a-In-Zn-O (cation ratio In:Zn = 1:5), O atom (neighbours Zn at 1.98 Å (which has 4 O), Zn at 2.05 Å (4 O), Zn at 2.05 Å (4 O), In at 2.22 Å (5 O); 2.46 Å from the defect) at an O vacancy (charge +2; the missing O was bonded to 1 In and 3 Zn; nearest metals Zn at 2.2 Å, In at 2.3 Å, Zn at 2.3 Å, Zn at 2.5 Å and Zn at 3.3 Å); LAK on r2SCAN geometries (remark: such values missed their lab check; a learned potential made the glass); ¹⁷O quadrupole coupling constant (C_Q): -1.22 MHz; EFG asymmetry parameter η: 0.73
amorphous In-Ga-Zn-O (In:Ga:Zn = 4:1:1), O atom (neighbours In at 2.15 Å (which has 4 O), In at 2.22 Å (5 O), In at 2.27 Å (6 O), In at 2.31 Å (6 O); 2.85 Å from the defect) at an O vacancy with one H 2.9 Å away (charge 0; as H on metal; the missing O was bonded to 3 In and 1 Zn; the metals nearest to the vacant site are In at 2.1 Å, In at 2.2 Å, Zn at 2.3 Å, In at 2.3 Å and In at 3.6 Å); HSE06 on r2SCAN geometries (remark: not checked against measurements; a learned potential made the glass; it may ionize in a larger cell; this form is never the stable one in HSE06); oxygen-17 isotropic hyperfine coupling (HFC): -50.8 MHz; principal ¹⁷O hyperfine coupling constant of smallest magnitude: -40.8 MHz; ¹⁷O hyperfine coupling Ayy (intermediate-magnitude principal value): -41.1 MHz; largest-magnitude ¹⁷O A-tensor principal component: -70.5 MHz
MoP (space group #187), Bi diffusion via vacancies, on Mo's site, paired with a vacancy of Mo; RPBE on r2SCAN geometries (remark: the same calculation in r2SCAN missed its lab check; a structure wasn't relaxed in its final electronic state; a saddle isn't fully relaxed; an upper bound); activation energy of diffusion at a fixed vacancy concentration: 3.33 eV
threefold-coordinated C with one dangling bond and three C neighbours, near the SiO2/diamond(111) interface, 0.9 Å into the diamond from interface 1; HISS (remark: one site in one model; the same calculation in HSE06 failed its lab check on Si and SiC); transition level above valence band of diamond (+1/0): 0.08 eV; transition level above valence band of diamond (0/-1): 3.73 eV
rock salt Al0.67Sc0.33N with As on 4.17% of the anion sites, stress-free, one quasi-random Al32Sc16N46As2 cell; r2SCAN+rVV10; volume per cation: 19.70 Å^3
free-standing (100) slab of tetragonal (P42/nmc) Hf0.5Zr0.5O2 with 8 cation layers, indexed on a 3.6 × 3.6 × 5.2 Å cell, Hf and Zr in alternate planes, with 3 HF taken up on each face per 37 Å² cell; LDA on r2SCAN+rVV10 geometries (remark: not checked against measurements; the bare film is only metastable; it may have no barrier to the lower form; only metastable); total-energy change on adsorption per HF added to the pristine slab (negative if stabilizing): -2.219 eV
h-BN, Si substituting for B, at the measured lattice, charge 0, spin 1/2, about C3v symmetry, nucleus: B with 3 N at 1.45 Å, 3.28 Å from the atom with the most spin, mean of 3 alike; DD-PBE0 on HSE06 geometries; ¹¹B isotropic HFCC: -1.27 MHz; ¹¹B anisotropic hyperfine constant b (A∥ = a + 2b): 1.00 MHz; boron-11 quadrupole coupling constant (QCC): 3.75 MHz; integrated spin magnetization in the atom's Voronoi volume: 0.013 electrons
TiH2Br2 + BH3 → TiH3Br + BH2Br (gas-phase ligand exchange); ωB97X-D3(BJ); bond length r(Ti–Br) (reactant 1, reacting bond): 2.31 Å; MBO(Ti–Br) for the reacting bond in the first reactant: 1.17; Hirshfeld charge q_Ti in reactant 1: 0.41 e; reacting B-H bond distance in reactant 2: 1.20 Å; Mayer bond order in reactant 2 of the B–H bond involved in the reaction: 0.98; Hirshfeld (stockholder) charge of boron in the second reactant: 0.18 e
reaction Ni(tmeda)Cl2* → Ni(CH3N(CH2)CH2CH2N(CH3)CH3)Cl2* + H* on Al/Ni-terminated NiAl(110), tmeda: tetramethylethylenediamine; r2SCAN+rVV10//rev-vdW-DF2 (remark: this method puts whole depositions too far uphill; may be bound too weakly, as this method favours another spin); surface reaction energy ΔE, each adsorbate in its own cell: -0.24 eV
CdTe (space group #216), in biaxial tension in (110), equal strains in the plane, free along its normal; r2SCAN (remark: past the first instability in r2SCAN); relative volume change at 12% biaxial strain: 17.0 %; relative volume change at 14% biaxial strain: 20.8 %; relative volume change at 16% biaxial strain: 25.1 %; relative volume change at 18% biaxial strain: 29.7 %
reaction Ru(cymene)(chd)* → Ru(chd)* + cymene* on Ru(10-15) precovered with 5.9 CO per nm², 1.69 nm² cell, chd: 1,3-cyclohexadiene, cymene: p-cymene; RPBE//rev-vdW-DF2 (remark: the barrier may be too high, as the path starts above the reactants' lowest state; the clean surface was searched harder than the layer; only an estimate, as no saddle converged); transition-state destabilization relative to the clean surface, both energies referenced to the gas (positive = less stable): 4.08 eV
adsorbate-free 4H-SiC(11-20) surface, O atom (bonded to 3 Si of the surface) of adsorbed atomic O, coverage 0.93 per nm²; r2SCAN ΔSCF on r2SCAN+rVV10 geometries (remark: not checked against measurements; a bond of the surface opens); XPS chemical shift of O 1s vs. O bonded to 2 H in H2O(g): -2.11 eV; O 1s binding-energy shift excluding final-state relaxation, relative to O coordinated to 2 H in gaseous H2O: 2.03 eV; O 1s final-state shift (screening part only) vs. O bonded to 2 H in H2O(g): -4.14 eV
Ir(CH2CHCH2)3 adsorbed on O-precovered Ir(111) with 7.4 O atoms per nm², 1.61 nm² cell; r2SCAN+rVV10//rev-vdW-DF2 (remark: the same calculation in rev-vdW-DF2 missed its lab check on clean surfaces); energy of adsorption (negative = exothermic): -1.61 eV
porous carbon-doped oxide (SiCOH) with a methyl-to-silicon ratio of 2:3 (Si27C18O45H54 supercell), reaction Si-O + H2S → Si-SH + H-O of one molecule with one Si-O bond, at one 1.63 Å bond picked as typical, with the attacked Si bonded to 3 O and 1 C, and the leaving O to 2 Si at an angle of 143° to the bond; r2SCAN+rVV10 (remark: the glass is a bond-switching model; rough, as the saddle's unstable mode wasn't resolved); ZPE correction to the TS energy (relative to the gas-phase molecule and the empty glass): 0.11 eV
tetragonal TiSrO3 (space group #140), Cr substituting for Ti, charge +1, spin 1/2, about C1 symmetry, nucleus: O with 1 Ti at 1.83 Å, 1 Cr at 2.11 Å and 3 Sr at 2.67 to 2.78 Å, 2.11 Å from the atom with the most spin; DD-PBE0 on HSE06 geometries (remark: some of the distortion may be the host's own); ¹⁷O hyperfine coupling (Axx + Ayy + Azz)/3: -1.36 MHz; ¹⁷O anisotropic HFCC A_aniso (A∥ = A_iso + 2A_aniso): -1.74 MHz; CQ(¹⁷O): -1.82 MHz; integrated spin magnetization in the atom's Voronoi volume: 0.009 electrons
MgF2(110), reaction Mg* + 2 F* + 2 CH3CN(g) → Mg vacancy + MgF2(CH3CN)2(g) at a top Mg atom (originally bonded to 5 F), 1.58 nm² cell; r2SCAN+rVV10 (remark: not checked against measurements); overall reaction energy per atom removed: 4.38 eV